DFT results

formula, system, theory, remark, result
"loss of one O atom from adsorbed CHC(O)CCHCO to the Ir(100) surface, leaving CHC(O)CCHC* and O*", -, harmonic transition-state theory on rev-vdW-DF2, this method missed its lab check on barriers, "log10 of the forward rate constant in s⁻¹ (200 °C) 0.8; log10 of the forward rate constant in s⁻¹ (300 °C) 2.8; log10 of the forward rate constant in s⁻¹ (400 °C) 4.2; log10 of the backward rate constant in s⁻¹ (300 °C, per site at unit coverages) 3.8"
the reaction Rh(hfac)(CO)2* → Rh(CF3C(O)CC(CF3)O)(CO)2* + H* on Rh(111) precovered with 7.6 H per nm², "1.57 nm² cell, hfac: hexafluoroacetylacetonate", harmonic transition-state theory on rev-vdW-DF2, "this method missed its lab check on clean surfaces' barriers; may be too fast, as any rise to the separated fragments isn't counted", "log10 of the forward rate constant in s⁻¹ (200 °C) 0.7; log10 of the forward rate constant in s⁻¹ (300 °C) 2.9; log10 of the forward rate constant in s⁻¹ (400 °C) 4.6; log10 of the reaction probability per collision from the gas (300 °C, if the layer doesn't block it) 0.0"
the reaction CH3CH2I* → CH3CHI* + H* on Mo(110) precovered with 3.6 PF3 per nm², 1.12 nm² cell, harmonic transition-state theory on optB88-vdW//rev-vdW-DF2, "the same calculation in rev-vdW-DF2 missed its lab check on clean surfaces' barriers; the path may rise further; only an estimate, as no saddle converged; further bonds break past the saddle", log10 of the forward rate constant in s⁻¹ (200 °C) -3.7; log10 of the forward rate constant in s⁻¹ (300 °C) -0.6; log10 of the forward rate constant in s⁻¹ (400 °C) 1.7
reaction Al(C2H5)2(Cp)* → Al(C2H5)(Cp)* + C2H5* on Al-terminated RuAl(100), -, harmonic transition-state theory on r2SCAN+rVV10//rev-vdW-DF2, "the same calculation in rev-vdW-DF2 missed its lab check on barriers; an adsorbate's ring lies on the surface, and has nearly left its metal", log10 of the forward rate constant in s⁻¹ (200 °C) 4.1; log10 of the forward rate constant in s⁻¹ (300 °C) 5.7; log10 of the forward rate constant in s⁻¹ (400 °C) 6.8
chd* → cyclo[CH₂CHCHCHCHCH]* + H* on the (0001) facet of Ru precovered with 11.8 F per square nanometre, "1.02 nm² cell, chd: 1,3-cyclohexadiene", harmonic transition-state theory on rev-vdW-DF2, "this method missed its lab check on clean surfaces' barriers; includes a transfer of charge that depends on the cell, and is probably overstated; the barrier may be too low, as DFT didn't follow the whole path; may be too fast, as any rise to the separated fragments isn't counted", log10 of the forward rate constant in s⁻¹ (200 °C) 5.9; log10 of the forward rate constant in s⁻¹ (300 °C) 6.9; log10 of the forward rate constant in s⁻¹ (400 °C) 7.7
the reaction CH2CHC* → CHCHC* + H* on Al/Cu-terminated θ-CuAl2(101), -, harmonic transition-state theory on RPBE//rev-vdW-DF2, the surface itself rearranges, "log10 of the forward rate constant in s⁻¹ (200 °C) 1.2; log10 of the forward rate constant in s⁻¹ (300 °C) 3.3; log10 of the forward rate constant in s⁻¹ (400 °C) 4.8; log10 of the backward rate constant in s⁻¹ (300 °C, per site at unit coverages) 4.6"
reaction NiH(tmeda)Cl* → Ni(tmeda)Cl* + H* on Al-terminated NiAl(100), tmeda: tetramethylethylenediamine, harmonic transition-state theory on optB88-vdW//rev-vdW-DF2, the same calculation in rev-vdW-DF2 missed its lab check on barriers, "log10 of the forward rate constant in s⁻¹ (200 °C) 8.7; log10 of the forward rate constant in s⁻¹ (300 °C) 9.5; log10 of the forward rate constant in s⁻¹ (400 °C) 10.1; log10 of the backward rate constant in s⁻¹ (300 °C, per site at unit coverages) 9.6"